[DFT-r2SCAN] SrTiSi3O9 (space group P-6c2): K0 = 122 GPa
[DFT-r2SCAN] Sr₄PtO₆ (space group R3̄c, No. 167): oxygen electric field gradient (Vzz) = 12.7 ×10²¹ V/m², asymmetry parameter η of the O EFG tensor = 0.16, magnitude of CQ(O) = 7.84 MHz, maximum oxygen nuclear quadrupole resonance (NQR) frequency = 2.34 MHz
[DFT-r2SCAN] LaIrPtGe₂ (space group P4/nmm, No. 129): Pt 5d PDOS per atom integrated over occupied states = 8.9, DOS-weighted average of E − EF over occupied Pt 5d states = -4.13 eV, Ge 4s PDOS per atom integrated over occupied states = 1.4, DOS-weighted average of E − EF over occupied Ge 4s states = -9.34 eV, Ge 4p PDOS per atom integrated over occupied states = 2.7, DOS-weighted average of E − EF over occupied Ge 4p states = -3.99 eV
[DFT-r2SCAN] VMoGaC (space group P6₃mc, No. 186): ε″ (interband, 3 eV) = 20, ε″ (interband, 5 eV) = 12
[DFT-r2SCAN] TbPd2Ga (space group Pnma): resistivity–mean free path product along the worst axis = 23.2 ×10⁻¹⁶ Ω m²
[DFT-r2SCAN] Ta₃W₂Ru (space group P4/mmm, No. 123): mean imaginary dielectric constant ε₂ due to interband transitions at wavelengths of 800 to 2500 nm = 43
[DFT-r2SCAN] HfIrPd₂ (space group P4/mmm, No. 123): L* = 79, a* value = 1, CIE 1976 b* coordinate = -6, C*ab = 6
[DFT-r2SCAN] NbW₅ (space group Cmmm, No. 65): ε″ (interband, 3 eV) = 20, ε″ (interband, 5 eV) = 21
[r2SCAN+rVV10] CuGa6Sb7Te8Cl24 (space group P-1): average net Bader charge per Cu atom = 0.65 e, average net Bader charge per Ga atom = 1.64 e, average net Bader charge per Sb atom = 0.79 e, average net Bader charge per Te atom = -0.20 e, average net Bader charge per Cl atom = -0.60 e
[DFT-r2SCAN] V₅WAl₂ (space group P4̄m2, No. 115): V 3d PDOS per atom integrated over occupied states = 4.0, DOS-weighted average of E − EF over occupied V 3d states = -1.44 eV, W 5d PDOS per atom integrated over occupied states = 5.2, DOS-weighted average of E − EF over occupied W 5d states = -2.24 eV, Al 3p PDOS per atom integrated over occupied states = 2.6, DOS-weighted average of E − EF over occupied Al 3p states = -2.72 eV
[DFT-r2SCAN] NiIrCu14 (space group Amm2): density of states at the Fermi level = 0.47 per eV per atom
[r2SCAN+rVV10] K₂Pu₂HfTe₆ (space group C2/m, No. 12): average net Bader charge per K atom = 0.80 e, average net Bader charge per Pu atom = 1.60 e, average net Bader charge per Hf atom = 1.90 e, average net Bader charge per Te atom = -1.12 e
[DFT-r2SCAN] BaLaAl₂Ge (space group Cmcm, No. 63): real relative permittivity (n² − k²) at 633 nm = 7.7, Im(ε) at 633 nm = 16
[r2SCAN+U] TlPuO₄ (space group P2₁/c, No. 14): magnetic moment = 0.0 μB/atom
[r2SCAN+rVV10] Sn₂AsTe (space group P3̄m1, No. 164): formation enthalpy = -0.1 eV atom⁻¹
[r2SCAN+U] Na₂FeU₂(C₂O₄)₆·4H₂O (space group P1̄, No. 2): μ_Fe = 3.54 μB, μ_U = 1.74 μB
[DFT-r2SCAN] LiGaCr4Se8 (space group F-43m): magnetic moment = 0.9 μB/atom
[DFT-r2SCAN] CoNi2Ir (space group Pmm2): ε″ (interband, 3 eV) = 16, ε″ (interband, 5 eV) = 5.4
[r2SCAN+U] PuTiO₃Cl (space group C2/m, No. 12): saturation magnetization = 0.61 T
[r2SCAN+rVV10] Ba₆N₃HCl₂ (space group P3̄m1, No. 164): atomic volume = 26 Å^3/atom
[DFT-r2SCAN] Ti2VS4 (space group C2/m): elastic tensor component C46 = 11.5 GPa
[DFT-r2SCAN] Y₂CoSn₃ (space group Cm, No. 8): intraband plasma frequency = 1.97 eV, Fermi velocity vF (rms) = 2.61 ×10⁵ m/s, ρλ = 35.8 ×10⁻¹⁶ Ω m², smallest principal plasma frequency = 1.76 eV, maximum plasma energy ħω_p = 2.33 eV, ρ0λ along the best axis = 26.9 ×10⁻¹⁶ Ω m²
[DFT-r2SCAN] Fe3Ni6Al (space group P21/m): resistivity–mean free path product along the worst axis = 17.0 ×10⁻¹⁶ Ω m², transport spin polarization Pt = 78 %
[DFT-r2SCAN] BaMnPuO₆ (space group P3̄1c, No. 163): CBM effective mass = 19.00 m_e